| crystal | system | method | remark | most positive stable charge [e] |
|---|---|---|---|---|
| zinc-blende AsB | Pt interstitial defect | r2SCAN with HSE06 band edges | a lower state may be missing; a further charge may be stable; a charge may not be stable | 2 |